Simulation summary

orthorhombic W-Mo-Ni compound W₃Mo₂Ni in Amm2 | r2SCAN+rVV10 | electronic density of states near the Fermi level (within about 0.2 eV) 0.737 states/eV per atom